{"formula": "amorphous oxide with a metal composition of In:Ga:Zn = 1:3:2", "case": "Ga atom (bonded to 4 O; 3.75 Å from the defect) at interstitial H (charge -1; as H on metal; nearest metals Ga at 1.6 Å, Ga at 2.5 Å, Zn at 2.8 Å, Zn at 2.9 Å and Zn at 3.4 Å)", "xc": "HSE06 on r2SCAN geometries", "remark": "such values missed their lab check; a learned potential made the glass; usually not the lowest form at this charge; includes a lasting rearrangement of the glass", "⁷¹Ga NMR quadrupolar coupling parameter C_Q [MHz]": -20.2}
{"formula": "amorphous oxide with a metal composition of In:Ga:Zn = 1:2:1", "case": "Ga atom (bonded to 5 O; 3.10 Å from the defect) at an O vacancy (charge 0; the missing O was bonded to 2 Ga and 1 Zn; nearest metals Zn at 1.6 Å, Ga at 1.6 Å, Ga at 1.6 Å, Ga at 3.1 Å and Ga at 3.3 Å)", "xc": "HSE06 on r2SCAN geometries", "remark": "such values missed their lab check; a learned potential made the glass", "⁷¹Ga NMR quadrupolar coupling parameter C_Q [MHz]": -11.4}
{"formula": "amorphous oxide with a metal composition of In:Ga:Zn = 1:3:6", "case": "Ga atom (bonded to 4 O at 1.84 to 1.90 Å), defect-free, quenched sample 2", "xc": "r2SCAN meta-GGA", "remark": "such values missed their lab check; a learned potential made the glass", "⁷¹Ga NMR quadrupolar coupling parameter C_Q [MHz]": 13.7, "η (EFG)": 0.25}
{"formula": "amorphous InGaZnO4", "case": "Ga atom (bonded to 5 O; 2.88 Å from the defect) at interstitial H (charge -1; as a hydroxyl; nearest metals Zn at 2.5 Å, Zn at 2.6 Å, In at 2.6 Å, In at 2.8 Å and Ga at 2.9 Å)", "xc": "LAK on r2SCAN geometries", "remark": "such values missed their lab check; a learned potential made the glass; metals trap two of the electrons, and in HSE06 such forms are almost never as stable as charge +1; includes a lasting rearrangement of the glass", "⁷¹Ga NMR quadrupolar coupling parameter C_Q [MHz]": -25.4}
{"formula": "Ga₂O₃ in the amorphous phase", "case": "Ga atom (bonded to 6 O at 1.88 to 2.04 Å), defect-free, quenched sample 4", "xc": "LAK on r2SCAN geometries", "remark": "such values missed their lab check; a learned potential made the glass", "⁷¹Ga NMR quadrupolar coupling parameter C_Q [MHz]": -13.2}
{"formula": "amorphous In-Ga-Zn oxide (In:Ga:Zn = 2:1:2)", "case": "Ga atom (bonded to 5 O at 1.85 to 2.02 Å), defect-free, quenched sample 3", "xc": "r2SCAN with semicore states", "remark": "such values missed their lab check; a learned potential made the glass; the sign means little, as η is near 1", "⁷¹Ga NMR quadrupolar coupling parameter C_Q [MHz]": -12.0}
{"formula": "amorphous oxide with a metal composition of In:Ga:Zn = 3:1:2", "case": "Ga atom (bonded to 4 O; to 5 O without the defect; 2.29 Å from the defect) at an O vacancy (charge 0; the missing O was bonded to 2 In and 1 Ga; nearest metals In at 1.7 Å, In at 1.9 Å, Ga at 2.3 Å, In at 3.3 Å and In at 3.7 Å)", "xc": "r2SCAN meta-GGA", "remark": "such values missed their lab check; a learned potential made the glass; it may ionize in a larger cell; the sign means little, as η is near 1", "⁷¹Ga NMR quadrupolar coupling parameter C_Q [MHz]": -21.9, "η (EFG)": 0.93}
{"formula": "amorphous Ga-Zn-O with Ga:Zn = 5:1", "case": "Ga atom (bonded to 5 O; 3.71 Å from the defect) at interstitial H (charge +1; as a hydroxyl; nearest metals Ga at 2.4 Å, Ga at 2.6 Å, Ga at 2.6 Å, Ga at 2.8 Å and Ga at 3.4 Å)", "xc": "LAK on r2SCAN geometries", "remark": "such values missed their lab check; a learned potential made the glass; includes a lasting rearrangement of the glass", "⁷¹Ga NMR quadrupolar coupling parameter C_Q [MHz]": 23.7}
{"formula": "amorphous oxide with a metal composition of In:Ga:Zn = 1:1:2", "case": "Ga atom (neighbours O at 1.85, 1.86 and 1.86 Å; H at 1.58 Å; nearest metal Zn at 2.89 Å; 1.58 Å from the defect) at interstitial H (charge -1; as H on metal; nearest metals Ga at 1.6 Å, Zn at 2.1 Å, Zn at 3.0 Å, In at 3.2 Å and Zn at 3.3 Å)", "xc": "r2SCAN meta-GGA", "remark": "such values missed their lab check; a learned potential made the glass; usually not the lowest form at this charge; includes a lasting rearrangement of the glass", "⁷¹Ga NMR quadrupolar coupling parameter C_Q [MHz]": -16.0, "η (EFG)": 0.34}
{"formula": "amorphous oxide with a metal composition of In:Ga:Zn = 2:1:1", "case": "Ga atom (bonded to 5 O; 2.42 Å from the defect) at an O vacancy (charge +2; the missing O was bonded to 2 In, 1 Ga and 1 Zn; nearest metals In at 2.1 Å, Zn at 2.4 Å, Ga at 2.4 Å, In at 2.7 Å and In at 3.5 Å)", "xc": "LAK on r2SCAN geometries", "remark": "such values missed their lab check; a learned potential made the glass; the structure isn't a minimum in HSE06", "⁷¹Ga NMR quadrupolar coupling parameter C_Q [MHz]": -20.1}
{"formula": "amorphous Ga-Zn oxide (Ga:Zn = 1:2)", "case": "Ga atom (bonded to 5 O; 3.86 Å from the defect) at interstitial H (charge +1; as a hydroxyl; nearest metals Ga at 2.4 Å, Zn at 2.5 Å, Zn at 2.6 Å, Ga at 2.8 Å and Zn at 3.1 Å)", "xc": "HSE06 on r2SCAN geometries", "remark": "such values missed their lab check; a learned potential made the glass", "⁷¹Ga NMR quadrupolar coupling parameter C_Q [MHz]": -11.9}
{"formula": "amorphous In-Ga-O with In:Ga = 1:5", "case": "Ga atom (bonded to 5 O at 1.92 to 2.03 Å), defect-free, quenched sample 1", "xc": "LAK on r2SCAN geometries", "remark": "such values missed their lab check; a learned potential made the glass", "⁷¹Ga NMR quadrupolar coupling parameter C_Q [MHz]": 19.8}
{"formula": "amorphous In-Ga oxide (In:Ga = 1:1)", "case": "Ga atom (bonded to 5 O; 2.70 Å from the defect) at interstitial H (charge -1; as a hydroxyl; nearest metals Ga at 2.4 Å, Ga at 2.5 Å, In at 2.7 Å, In at 2.7 Å and Ga at 2.7 Å)", "xc": "LAK on r2SCAN geometries", "remark": "such values missed their lab check; a learned potential made the glass; metals trap two of the electrons, and in HSE06 such forms are almost never as stable as charge +1; includes a lasting rearrangement of the glass", "⁷¹Ga NMR quadrupolar coupling parameter C_Q [MHz]": -15.0}
{"formula": "amorphous Ga-Zn-O with Ga:Zn = 2:1", "case": "Ga atom (bonded to 4 O; 2.64 Å from the defect) at an O vacancy (charge +2; the missing O was bonded to 3 Ga; nearest metals Ga at 2.4 Å, Ga at 2.5 Å, Ga at 2.6 Å, Ga at 2.8 Å and Zn at 3.0 Å)", "xc": "r2SCAN meta-GGA", "remark": "such values missed their lab check; a learned potential made the glass; includes a lasting rearrangement of the glass", "⁷¹Ga NMR quadrupolar coupling parameter C_Q [MHz]": 22.1, "η (EFG)": 0.38}
{"formula": "amorphous oxide with a metal composition of In:Ga:Zn = 5:1:3", "case": "Ga atom (bonded to 4 O; 3.43 Å from the defect) at interstitial H (charge -1; as H on metal; nearest metals In at 2.0 Å, In at 2.1 Å, In at 2.3 Å, Zn at 2.8 Å and Ga at 3.4 Å)", "xc": "r2SCAN meta-GGA", "remark": "such values missed their lab check; a learned potential made the glass; usually not the lowest form at this charge; the sign means little, as η is near 1", "⁷¹Ga NMR quadrupolar coupling parameter C_Q [MHz]": 10.5, "η (EFG)": 0.99}
{"formula": "amorphous Ga-Zn oxide (Ga:Zn = 1:1)", "case": "Ga atom (bonded to 4 O at 1.83 to 1.95 Å), defect-free, quenched sample 1", "xc": "LAK on r2SCAN geometries", "remark": "such values missed their lab check; a learned potential made the glass", "⁷¹Ga NMR quadrupolar coupling parameter C_Q [MHz]": -18.3}
{"formula": "amorphous In-Ga-O with In:Ga = 1:2", "case": "Ga atom (bonded to 4 O; 3.41 Å from the defect) at interstitial H (charge -1; as a hydroxyl; nearest metals Ga at 2.3 Å, Ga at 2.5 Å, In at 2.7 Å, Ga at 2.9 Å and In at 3.1 Å)", "xc": "HSE06 on r2SCAN geometries", "remark": "such values missed their lab check; a learned potential made the glass; metals trap two of the electrons, and in HSE06 such forms are almost never as stable as charge +1", "⁷¹Ga NMR quadrupolar coupling parameter C_Q [MHz]": 14.3}
{"formula": "amorphous oxide with a metal composition of In:Ga:Zn = 2:2:1", "case": "Ga atom (bonded to 4 O at 1.80 to 1.88 Å) (the higher in coupling of 2 such), defect-free, quenched sample 6", "xc": "r2SCAN with semicore states", "remark": "such values missed their lab check; a learned potential made the glass", "⁷¹Ga NMR quadrupolar coupling parameter C_Q [MHz]": 20.6}
{"formula": "amorphous oxide with a metal composition of In:Ga:Zn = 3:1:1", "case": "Ga atom (bonded to 5 O; 3.82 Å from the defect) at an O vacancy holding two H (charge 0; as two H on metals; the missing O was bonded to 3 In; nearest metals In at 2.0 Å, In at 2.2 Å, In at 2.5 Å, Zn at 2.6 Å and In at 3.6 Å)", "xc": "r2SCAN meta-GGA", "remark": "such values missed their lab check; a learned potential made the glass", "⁷¹Ga NMR quadrupolar coupling parameter C_Q [MHz]": 17.3, "η (EFG)": 0.23}
{"formula": "amorphous oxide with a metal composition of In:Ga:Zn = 1:1:4", "case": "Ga atom (bonded to 4 O at 1.82 to 1.87 Å) (the highest in coupling of 3 such), defect-free, quenched sample 2", "xc": "r2SCAN meta-GGA", "remark": "such values missed their lab check; a learned potential made the glass", "⁷¹Ga NMR quadrupolar coupling parameter C_Q [MHz]": 16.7, "η (EFG)": 0.60}